compound	system	method	remark	result
aqueous equilibrium [Cu(NH3)2]⁺ + NH3 ⇌ [Cu(NH3)3]⁺	-	LC-ωPBE-D3(BJ)/SMD//B3LYP-D4 with no outer waters	the same calculation in ωB97M-V/SMD missed its lab check; the method's mean absolute error on like measurements is 8.8 log units	log10 K_assoc at T = 25 °C 0.6
the aqueous equilibrium [Fe(H2O)6]³⁺ + S2O3²⁻ ⇌ [Fe(S2O3)(H2O)5]⁺ + H2O	ligand, in any protonation state: thiosulfate	PBE0-D3(BJ)/SMD//B3LYP-D4 with no outer waters	the same calculation in ωB97M-V/SMD missed its lab check; the method's mean absolute error on like measurements is 8.8 log units	log10 K_assoc at T = 25 °C 22.7
reaction [CeCl(H2O)7]³⁺ + Cl⁻ ⇌ [CeCl2(H2O)6]²⁺ + H2O in aqueous solution	-	PBE0-D3(BJ)/SMD//B3LYP-D4 with no outer waters	the same calculation in ωB97M-V/SMD missed its lab check; the method's mean absolute error on like measurements is 8.8 log units	log10 K_assoc at T = 25 °C 11.5
reaction [Ce(H2O)8]³⁺ + C2H3O2⁻ ⇌ [Ce(C2H3O2)(H2O)7]²⁺ + H2O in aqueous solution	ligand, in any protonation state: acetate	r2SCAN-D4/SMD//B3LYP-D4 with no outer waters	the same calculation in ωB97M-V/SMD missed its lab check; the method's mean absolute error on like measurements is 8.8 log units; Ce's f orbital was held fixed, which can move it by several kJ/mol	log10 K_assoc at T = 25 °C 8.2
[Ir(NH3)2(H2O)4]^3+ + NH3 <=> [Ir(NH3)3(H2O)3]^3+ + H2O (aqueous)	-	ωB97M-V/SMD//B3LYP-D4 with no outer waters	this method missed its lab check; the method's mean absolute error on like measurements is 8.1 log units	log10 K_assoc at T = 25 °C 13.7; standard Gibbs energy of reaction (Δ_rG°) at 25 °C -78.1 kJ mol⁻¹
[Au(H2O)2]⁺(aq) + C5H7O2⁻(aq) ⇌ [Au(C5H7O2)(H2O)](aq) + H2O	ligand, in any protonation state: acetylacetonate	PBE0-D3(BJ)/SMD//B3LYP-D4 with no outer waters	the same calculation in ωB97M-V/SMD missed its lab check; the method's mean absolute error on like measurements is 8.8 log units	log10 K_assoc at T = 25 °C 20.4
substitution of NH2OH for H2O in aqueous [Ru(H2O)6]²⁺ to form [Ru(NH2OH)(H2O)5]²⁺	ligand, in any protonation state: hydroxylamine	r2SCAN-D4/SMD//B3LYP-D4 with no outer waters	the same calculation in ωB97M-V/SMD missed its lab check; the method's mean absolute error on like measurements is 8.8 log units	log10 K_assoc at T = 25 °C 11.9
[Zn(C2H3O2)(H2O)5]⁺(aq) + C2H3O2⁻(aq) ⇌ [Zn(C2H3O2)2(H2O)4](aq) + H2O	ligand, in any protonation state: acetate	r2SCAN-D4/SMD//B3LYP-D4 with 12 explicit outer waters	the same calculation in ωB97M-V/SMD missed its lab check; the method's mean absolute error on like measurements is 1.9 log units	log10 K_assoc at T = 25 °C 1.8
aqueous equilibrium [ZnF3(H2O)2]⁻ + F⁻ ⇌ [ZnF4]²⁻ + 2 H2O	-	ωB97M-V/C-PCM//B3LYP-D4 with no outer waters	the same calculation in ωB97M-V/SMD missed its lab check	log10 K_assoc at T = 25 °C 10.8
the aqueous equilibrium [Au(H2O)2]⁺ + C2H3O2⁻ ⇌ [Au(C2H3O2)(H2O)] + H2O	ligand, in any protonation state: acetate	r2SCAN-D4/SMD//B3LYP-D4 with 12 explicit outer waters	the same calculation in ωB97M-V/SMD missed its lab check; the method's mean absolute error on like measurements is 1.9 log units	log10 K_assoc at T = 25 °C 4.4
reaction [Co(H2O)6]²⁺ + C6H4N3⁻ ⇌ [Co(C6H4N3)(H2O)5]⁺ + H2O in aqueous solution	ligand, in any protonation state: benzotriazole	r2SCAN-D4/SMD//B3LYP-D4 with no outer waters	the same calculation in ωB97M-V/SMD missed its lab check; the method's mean absolute error on like measurements is 8.8 log units	log10 K_assoc at T = 25 °C 8.5
substitution of C2H4N4 for H2O in aqueous [Cu(H2O)6]²⁺ to form [Cu(C2H4N4)(H2O)5]²⁺	ligand, in any protonation state: 3-amino-1,2,4-triazole	LC-ωPBE-D3(BJ)/SMD//B3LYP-D4 with no outer waters	the same calculation in ωB97M-V/SMD missed its lab check; the method's mean absolute error on like measurements is 8.8 log units	log10 K_assoc at T = 25 °C 7.0
the aqueous equilibrium [Sn(H2O)5]²⁺ + C6H5N3 ⇌ [Sn(C6H5N3)(H2O)3]²⁺ + 2 H2O	ligand, in any protonation state: benzotriazole	LC-ωPBE-D3(BJ)/SMD//B3LYP-D4 with no outer waters	the same calculation in ωB97M-V/SMD missed its lab check; the method's mean absolute error on like measurements is 8.8 log units	log10 K_assoc at T = 25 °C 1.4
aqueous complexation of [Cr(H2O)6]³⁺ with the dianion C2H6O7P2²⁻ yielding [Cr(C2H6O7P2)(H2O)4]⁺ plus 2 H2O	ligand, in any protonation state: 1-hydroxyethane-1,1-diphosphonate	ωB97M-V/C-PCM//B3LYP-D4 with no outer waters	the same calculation in ωB97M-V/SMD missed its lab check	log10 K_assoc at T = 25 °C 40.4
aqueous complexation equilibrium Cu(H2O)4⁺ + C2H3N3 = Cu(C2H3N3)(H2O)2⁺ + 2 H2O	ligand, in any protonation state: 1,2,4-triazole	LC-ωPBE-D3(BJ)/SMD//B3LYP-D4 with no outer waters	the same calculation in ωB97M-V/SMD missed its lab check; the method's mean absolute error on like measurements is 8.8 log units	log10 K_assoc at T = 25 °C 7.1
[Cd(NH2OH)(H2O)5]²⁺(aq) + NH2OH(aq) ⇌ [Cd(NH2OH)2(H2O)5]²⁺(aq)	ligand, in any protonation state: hydroxylamine	PBE0-D3(BJ)/SMD//B3LYP-D4 with no outer waters	the same calculation in ωB97M-V/SMD missed its lab check; the method's mean absolute error on like measurements is 8.8 log units	log10 K_assoc at T = 25 °C 0.3
anation of [Au(H2O)2]⁺ by I⁻ to yield [AuI(H2O)] and H2O in aqueous medium	-	ωB97M-V/SMD//B3LYP-D4 with 12 explicit outer waters	this method missed its lab check; the method's mean absolute error on like measurements is 1.8 log units	log10 K_assoc at T = 25 °C 11.3; standard Gibbs energy of reaction (Δ_rG°) at 25 °C -64.3 kJ mol⁻¹
F⁻ coordination to the [PbF(H2O)3]⁺ cation in water, giving neutral [PbF2(H2O)] with loss of 2 H2O	-	ωB97M-V/SMD//B3LYP-D4 with 12 explicit outer waters plus a DLPNO-CCSD(T) correction found without them	the same calculation in ωB97M-V/SMD missed its lab check; the method's mean absolute error on like measurements is 2.3 log units	log10 K_assoc at T = 25 °C 1.7
equilibrium [TiCl4(H2O)2](aq) + Cl⁻(aq) ⇌ [TiCl5(H2O)]⁻(aq) + H2O	-	ωB97M-V/SMD//B3LYP-D4 with 12 explicit outer waters plus a DLPNO-CCSD(T) correction found without them	the same calculation in ωB97M-V/SMD missed its lab check; the method's mean absolute error on like measurements is 2.3 log units	log10 K_assoc at T = 25 °C -3.1
the aqueous equilibrium [Ag(H2O)5]⁺ + SO4²⁻ ⇌ [Ag(SO4)(H2O)3]⁻ + 2 H2O	ligand, in any protonation state: sulfate	DLPNO-CCSD(T)/CBS//B3LYP-D4 plus ωB97M-V/SMD solvation with no outer waters	the same calculation in ωB97M-V/SMD missed its lab check; the method's mean absolute error on like measurements is 9.5 log units; a structure keeps a stray imaginary mode	log10 K_assoc at T = 25 °C 7.5
[In(H2O)6]^3+ + CH4N2O <=> [In(CH4N2O)(H2O)5]^3+ + H2O (aqueous)	ligand, in any protonation state: urea	PBE0-D3(BJ)/SMD//B3LYP-D4 with 12 explicit outer waters	the same calculation in ωB97M-V/SMD missed its lab check; the method's mean absolute error on like measurements is 2.2 log units	log10 K_assoc at T = 25 °C 0.8
aqueous equilibrium [Co(H2O)6]²⁺ + C2H4O7P2⁴⁻ ⇌ [Co(C2H4O7P2)(H2O)4]²⁻ + 2 H2O	ligand, in any protonation state: 1-hydroxyethane-1,1-diphosphonate	LC-ωPBE-D3(BJ)/SMD//B3LYP-D4 with no outer waters	the same calculation in ωB97M-V/SMD missed its lab check; the method's mean absolute error on like measurements is 8.8 log units	log10 K_assoc at T = 25 °C 29.7
reaction [Ni(H2O)6]²⁺ + C7H5O2⁻ ⇌ [Ni(C7H5O2)(H2O)5]⁺ + H2O in aqueous solution	ligand, in any protonation state: benzoate	ωB97M-V/SMD//B3LYP-D4 with no outer waters	this method missed its lab check; the method's mean absolute error on like measurements is 8.1 log units	log10 K_assoc at T = 25 °C 7.9; standard Gibbs energy of reaction (Δ_rG°) at 25 °C -44.8 kJ mol⁻¹
[V(H2O)6]^3+ + NH3 <=> [V(NH3)(H2O)5]^3+ + H2O (aqueous)	-	LC-ωPBE-D3(BJ)/SMD//B3LYP-D4 with no outer waters	the same calculation in ωB97M-V/SMD missed its lab check; the method's mean absolute error on like measurements is 8.8 log units	log10 K_assoc at T = 25 °C 7.0